Simulation summary

With r2SCAN with HSE06 band edges, we obtain for interstitial As in 4H-SiC in P63mc (in the growth that favours it most, with chemical potentials relative to the elements of 0 eV for As) (remark: a lower state may be missing; the guest may have taken a host atom's site; an unsure finite-size correction; not checked against measurements) an E_f(q = +5, E_F = E_VBM) of 4.24 eV.

With r2SCAN with HSE06 band edges, we obtain for P on B's site in BN in F-43m (in the growth that favours it most, with chemical potentials relative to the elements of 0 eV for P and -1.6 eV for B) (remark: not checked against measurements) an E_f(q = +1, E_F = E_VBM) of 3.06 eV and an E_f(q = 0, E_F = E_VBM) of 7.65 eV.

Calculations on the F interstitial in polar orthorhombic hafnium(IV) oxide in Pca2_1, #29 (at the chemical-potential limit giving the lowest formation energy, Δμ(F) = -2.81 eV (elemental reference)) with r2SCAN with HSE06 band edges (remark: a lower state may be missing; not checked against measurements) yield an E_f(q = +1, E_F = E_VBM) of 1.01 eV, an E_f(q = 0, E_F = E_VBM) of 2.75 eV, an E_f(q = -1, E_F = E_VBM) of 4.18 eV and a formation energy with the Fermi level at midgap of 1.14 eV.

With r2SCAN with HSE06 band edges, we obtain for substitutional Al on the Mg site in MgO (magnesium monoxide) (growth conditions chosen to minimise the dopant's formation energy, chemical potentials of 0 eV (Al) and -0.34 eV (Mg) referenced to the elements) (remark: not checked against measurements) an E_f(q = +1, E_F = E_VBM) of -4.04 eV and a formation energy with the Fermi level at midgap of -0.77 eV.

With r2SCAN with HSE06 band edges, we obtain for Al on Hf's site in HfZrO4 in P21 (an ordered alloy, in the growth that favours it most, with chemical potentials relative to the elements of -6.62 eV for Al and -9.21 eV for Hf) (remark: not checked against measurements) an E_f(q = +1, E_F = E_VBM) of 1.42 eV, an E_f(q = 0, E_F = E_VBM) of 2.65 eV, an E_f(q = -1, E_F = E_VBM) of 3.75 eV and a formation energy with the Fermi level at midgap of 0.89 eV.

With r2SCAN with HSE06 band edges + a polaron self-interaction correction, we obtain for substitutional Al on the Ti site in tetragonal barium metatitanate (growth conditions chosen to minimise the dopant's formation energy, chemical potentials of -7.01 eV (Al) and -8.88 eV (Ti) referenced to the elements) (remark: the perfect host is probably unstable at 0 K; not checked against measurements) an E_f(q = 0, E_F = E_VBM) of 1.64 eV.

Calculations on substitutional F on the O site in anatase titanium(IV) oxide (growth conditions chosen to minimise the dopant's formation energy, chemical potentials of -4.34 eV (F) and -3.99 eV (O) referenced to the elements) with r2SCAN with HSE06 band edges + a hydrogenic model with r2SCAN's band mass (remark: not checked against measurements) yield an E_f(q = 0, E_F = E_VBM) of 0.09 eV.

Calculations on substitutional Ni on the Si site in zincblende Ge0.5Si0.5 in F-43m, #216 (growth conditions chosen to minimise the dopant's formation energy, chemical potentials of -1.05 eV (Ni) and 0 eV (Si) referenced to the elements) with r2SCAN with HSE06 band edges (remark: the defect may not keep this charge in a larger cell; not checked against measurements) yield an E_f(q = -3, E_F = E_VBM) of 5.89 eV.